When neodymium-doped tetragonal HfO2 (space group P42/nmc) with Nd on 6.25% of its cation sites and compensating vacancies on 1.56% of its O sites (σ = 0, single SQS configuration, Hf30Nd2O63) is calculated with r2SCAN+rVV10 (remark: not checked against measurements; the tetragonal cell is distorted, and is tetragonal only on average), the K_VRH is 210 GPa and the GH is 70 GPa.